## initial complex of InH(CH3)2 with AlH3 on the gas-phase ligand-exchange pathway to InH2(CH3) + AlH2(CH3), S = 0
ωB97X-D3(BJ) results
scissile In–C bond distance: 2.13 angstrom
In-C Mayer bond order (bond broken by the reaction): 1.07
scissile Al–H bond distance: 1.72 angstrom
Al-H Mayer bond order (bond broken by the reaction): 0.60
indium–hydrogen distance for the bond that the reaction forms: 1.97 angstrom
Mayer bond order of the new In–H bond made by the reaction: 0.34

## the reactant complex of the gas-phase protolysis In(CH3O)(CH3)2 + CH3OH → In(CH3O)2(CH3) + CH4, singlet
ωB97X-D3(BJ) results
scissile In–C bond distance: 2.13 angstrom
In-C Mayer bond order (bond broken by the reaction): 1.06
scissile H–O bond distance: 1.00 angstrom
H-O Mayer bond order (bond broken by the reaction): 0.85
indium–oxygen distance for the bond that the reaction forms: 2.36 angstrom
Mayer bond order of the new In–O bond made by the reaction: 0.30

## activated complex in the gas-phase protolytic reaction In(CH3)3 + CH3CH(CH3)OH → In(CH3CH(CH3)O)(CH3)2 + CH4, reaction path with 2S+1 = 1
ωB97X-D3(BJ) results
bond-breaking In···C distance: 2.42 angstrom
In-C Mayer bond order (breaking bond): 0.53
bond-breaking H···O distance: 1.22 angstrom
H-O Mayer bond order (breaking bond): 0.45
d(In–O) of the forming bond: 2.20 angstrom
BO_Mayer(In–O) of the forming bond: 0.40

## the reactant complex of the gas-phase protolysis In(CH3)2(NH2) + NH3 → In(CH3)(NH2)2 + CH4, singlet
ωB97X-D3(BJ) results
scissile In–C bond distance: 2.15 angstrom
In-C Mayer bond order (bond broken by the reaction): 1.04
scissile H–N bond distance: 1.01 angstrom
H-N Mayer bond order (bond broken by the reaction): 0.97
indium–nitrogen distance for the bond that the reaction forms: 2.39 angstrom
Mayer bond order of the new In–N bond made by the reaction: 0.28